Computed values

HSE06 gives a neutral lithium-on-zirconium antisite defect in LiZrRhSn (F-43m) (32-atom host supercell, chemical potentials taken from the elemental phases) (remark: doubtful: it includes the strain energy of another functional's geometry) a formation energy of 2.6 eV. HSE06 gives cobalt at the iridium position in A15 V3Ir (Pm-3n) (substitution level 1/8) a density of states within about 0.4 eV of the Fermi level of 0.434 states/eV per atom.